compound	system	functional	remark	jump length across the barrier [Å]	maximum displacement of any glass atom between the initial and final states of the hop [Å]	diffusion barrier of that individual hop from its less stable site, with coarser settings [eV]	energy barrier for that single jump from its lower-energy side at coarser settings [eV]
amorphous MgAl2O4	one Ar atom, at one cell's bottleneck, in a ring of 4 Al, 1 Mg and 5 O atoms, centred 1.12 Å from the nearest atom of the undisturbed glass, closest contact Ar to Al 2.24 Å	r²SCAN+rVV10	a learned potential made the glass; bonds of the glass change; a lower path may be missing	3.1	0.5	0.64	1.16